First-principles data

Crystal  Symmetry  Case  expt.  Theory  Computed band gap [eV]
ordered Hg0.25Zn0.75Se0.25Te0.5S0.25  Pm  -  -  rMGGAC  1.34
intermetallic WRuCoPd  Pmmm  -  -  HSE06  0.00
sodium niobium sulfide (NaNbS2)  P63/mmc  -  -  WC  0.60
TaWGeSi3  P4mm  -  -  HSEsol  0.00
scandium indium nitride (Sc2InN3)  I4/mmm  at 5 GPa  -  revPBE0  2.34
YSc2GaN4  Cmmm  -0.8% biaxial strain in the (001) plane  -  optB86b-vdW  0.45
intermetallic YZr2Ni2  I4/mmm  keeping the YTa2Ni2 lattice  -  optB86b-vdW  0.00
SrCd2TeO6  R-3  -  -  DD-r2SCANH  4.43
ordered Cd0.25Zn0.75S0.25Se0.75  Cm  -  -  r2SCAN50+SOC  4.65
Ba2SCl2  P-3m1  -  -  HSE06+D3  4.50
francium gold selenide (FrAuSe)  Cmcm  keeping the FrAuS lattice  -  MS1  1.34
intermetallic NbFe2In  Fm-3m  under biaxial strain of +2% in the (110) plane  -  revTPSS  0.00
zirconium ruthenium nickel silicide (ZrRuNiSi2)  I-4m2  -  -  LDA  0.00
ilmenite-type zinc metatitanate  R-3  under uniaxial strain of +2.25% in the [0001] direction, other dimensions fixed  unstrained ZnTiO3 (R-3): band gap = 3.1 eV  HSE06  4.74
trilead tetraoxide  P21/c  -  Pb3O4 (P42/mbc): band gap = 2.1 eV (diffuse reflectance spectroscopy)  M06-HF  8.47
scandium bismuth oxide (ScBiO3)  Cc  under biaxial strain of -1.5% in the (001) plane  -  PBEsol  2.62